Computed values

delafossite PdCoO2 [R-3m], +2% uniaxial strain along [0001]
functional: PBEsol
volume: 10.1 Å³/atom

Pd3In2Sn3 [R-3m]
functional: SOGGA11
volume: 21.6 Å³/atom

spinel Ge₃N₄
functional: PET-OMAD-S (machine-learned potential)
volume: 9.9 Å³/atom

AlNbO4 [P21212], +0.5% biaxial strain in the (100) plane
functional: SevenNet-l3i5 (machine-learned potential)
volume: 10.6 Å³/atom